When ordered Ta$_{0.5}$Nb$_{0.5}$Si$_{0.5}$Ge$_{0.5}$ in No. 25 is calculated with r2SCAN meta-GGA, the E$_{form}$ is -0.24 eV per atom.
When ordered Cd$_{0.25}$Hg$_{0.75}$Se$_{0.75}$Te$_{0.25}$ in No. 160 is calculated with WC, the E$_{form}$ is -0.27 eV per atom.
When ordered CoSbTe$_{0.25}$Se$_{0.75}$ in No. 146 is calculated with HSE06 hybrid DFT, the E$_{form}$ is -0.27 eV per atom.
When PdSnBi2 in Cmmm is calculated with r2SCAN-L, the E$_{form}$ is 0.01 eV per atom.